Compound & Symmetry & System & Functional & Result \\
\hline
rhombohedral silver thioaluminate & R-3m, rhombohedral & uniaxial strain ε = -3.6% along [1-100] & DFT (r2SCAN) & lowest zone-center optical phonon frequency (negative if imaginary) 64.17 cm⁻¹ \\
WTaGe2Si2 & Cm & - & DFT (r2SCAN) & bulk resistivity at room temperature 15.5 μΩ cm \\
cubic NbTa2Mo & F-43m, cubic & - & DFT (r2SCAN) & theoretical density 13.22 g cm⁻³; mean nearest-neighbour (NN) spacing 2.822 Å; a-axis length 6.517 Å; ⟨d⟩ from the Ta site to its 8 NNs 2.822 Å \\
cubic ZnAg3 & Pm-3m, cubic & - & MS2 & mean atomic volume 16.0 Å³/atom \\
orthorhombic ordered Ba0.5Ca0.5Ag2Si2 & Cmmm, orthorhombic & - & MACE-MPA-0 (machine-learned potential) & mean atomic volume 21.1 Å³/atom \\
Ti3NbZn2 & P4/mmm & - & DFT (r2SCAN) & enthalpy of formation -0.13 eV/atom \\
K5AuO2Te & P4/mmm & - & PET-OMAD-S (machine-learned potential) & arithmetic mean of the Voigt and Reuss shear moduli 11.23 GPa; E_VRH 29.03 GPa; second-order elastic constant C11 43.18 GPa; second-order elastic constant C12 8.37 GPa; second-order elastic constant C13 13.34 GPa; second-order elastic constant C33 56.72 GPa \\
orthorhombic Ba4BiCl5 & Immm, orthorhombic & - & r2SCAN+D3(BJ)-ATM & average electron effective mass 0.44 m0 \\